Simulation summary

| formula | functional | valence-band offset (film minus the substrate) [eV] | conduction-band offset (film minus the substrate) [eV] | lab value |
|---|---|---|---|---|
| cubic Si(110)/cubic AlP(110) heterostructure | r²SCAN+rVV10 with HSE06 band edges | 1.13 | -0.0187 | the interface of AlP with Si: valence band offset = 1.35 eV (Si's edge is the higher) |
| Cmc21 Al4CO4(110) on Pmc21 AlGaN2(010) [wurtzite (10-10)] | r²SCAN+rVV10 with HSE06 band edges | 0.555 | 1.38 | - |